Simulation summary

Q: What does r²SCAN+rVV10 give for Sn substituting for Bi (site 2 of 2) in GeBi4Se7 (space group P-3m1) (1 in 12)?
A: The lattice constant a is 4.108 Å, the lattice constant c is 22.78 Å, the mean distance from the doped site to its 6 nearest neighbours is 2.889 Å and the change in volume per atom is -0.660 %.

Task: estimate the DFT (r2SCAN) result for Au substituting for V in D022 VAl3 (space group I4/mmm) (11.1% Au).
Answer: lattice constant a 3.790 Å, lattice constant c 8.159 Å, mean distance from the doped site to its 12 nearest neighbours 2.794 Å and change in volume per atom 1.452 %

Task: estimate the DFT (r2SCAN) result for a substitutional sulfur impurity at the bromine site (2-fold site) in CsBr3 (caesium tribromide) (space group R-3m, no. 166) (1 in every 24 substituted).
Answer: lattice constant a 6.516 Å, lattice constant c 12.40 Å, mean distance from the doped site to its 2 nearest neighbours 2.446 Å and change in volume per atom -0.448 %

Q: What does DFT (r2SCAN) give for a substitutional barium impurity at the niobium site in NbS (niobium(II) sulfide) (space group P3m1, no. 156) (1 in every 18 substituted)?
A: The lattice constant a is 3.345 Å, the lattice constant c is 3.372 Å, the mean distance from the doped site to its 6 nearest neighbours is 2.758 Å and the change in volume per atom is 4.568 %.

Task: estimate the DFT (PBEsol) result for MnNi6Ga (space group P-6m2, no. 187).
Answer: lattice constant a 4.980 Å, lattice constant c 4.053 Å and mean distance from Ni to its 12 nearest neighbours 2.486 Å

Q: What does DFT (PBEsol) give for a substitutional antimony impurity at the tin site (site 1 of 2) in GdRu4Sn6 (space group I-42m, no. 121) (16.7% Sb doping)?
A: The lattice constant a is 6.804 Å, the lattice constant c is 9.813 Å, the mean distance from the doped site to its 4 nearest neighbours is 2.603 Å and the change in volume per atom is -0.280 %.

Q: What does DFT (r2SCAN) give for a substitutional ruthenium impurity at the nickel site in L12 MnNi3 (1 in every 24 substituted) (remark: doubtful)?
A: The lattice constant a is 3.558 Å, the mean distance from the doped site to its 12 nearest neighbours is 2.541 Å and the change in volume per atom is 0.822 %.

Q: What does DFT (r2SCAN) give for Zr2IrCo (space group R-3m, no. 166)?
A: The lattice constant a is 4.607 Å and the lattice constant c is 11.30 Å.

Q: What does DFT (r2SCAN) give for Ti6CN2O3 (space group C2/m, no. 12)?
A: The lattice constant a is 13.22 Å, the lattice constant b is 3.014 Å, the lattice constant c is 6.069 Å, the density is 5.308 g/cm³, the mean distance to the nearest neighbour is 2.099 Å and the β of the conventional cell is 103.9 °.

Q: What does DFT (r2SCAN) give for Na2TlNbO4 (space group I-42m)?
A: The lattice constant a is 5.881 Å and the lattice constant c is 7.599 Å.

Q: What does DFT (r2SCAN) give for Y2Cr2CSi2 (space group C2/m, no. 12)?
A: The lattice constant a is 10.54 Å, the lattice constant b is 3.724 Å and the lattice constant c is 6.973 Å.

Q: What does DFT (r2SCAN) give for Zn substituting for Al (next to 10 Al) in LaMnAl11 (space group P-1) (1 in 22)?
A: The lattice constant a is 5.202 Å, the lattice constant b is 6.860 Å, the lattice constant c is 7.063 Å, the mean distance from the doped site to its 10 nearest neighbours is 2.750 Å and the change in volume per atom is -0.638 %.

Task: estimate the hybrid DFT (HSE06) result for S substituting for Cl in CsMgTlCl6 (space group P312) (1 in 18).
Answer: lattice constant a 6.669 Å, lattice constant c 7.886 Å, mean distance from the doped site to its 2 nearest neighbours 2.585 Å and change in volume per atom 0.690 %

Task: estimate the DFT (r2SCAN) result for a substitutional chromium impurity at the vanadium site in Nb2V2C3 (space group C2/m, no. 12) (10% Cr doping).
Answer: lattice constant a 10.38 Å, lattice constant b 3.071 Å, lattice constant c 5.213 Å, mean distance from the doped site to its 4 nearest neighbours 1.986 Å and change in volume per atom -0.336 %

Q: What does DFT (r2SCAN) give for a substitutional antimony impurity at the tellurium site (site 1 of 2) in CdZn3S2Te2 (space group P3m1, no. 156) (1 in every 8 substituted)?
A: The lattice constant a is 4.142 Å, the lattice constant c is 13.66 Å, the mean distance from the doped site to its 4 nearest neighbours is 2.570 Å and the change in volume per atom is -0.365 %.

Q: What does DFT (r2SCAN) give for a substitutional sulfur impurity at the phosphorus site in CaFeIrP2 (space group I-4m2, no. 119) (1 in every 10 substituted) (remark: doubtful: the cells may differ in a second way, such as a distortion that only some of them made, so their differences needn't come from the stated change)?
A: The lattice constant a is 3.853 Å, the lattice constant c is 10.95 Å, the mean distance from the doped site to its 5 nearest neighbours is 2.437 Å and the change in volume per atom is 7.810 %.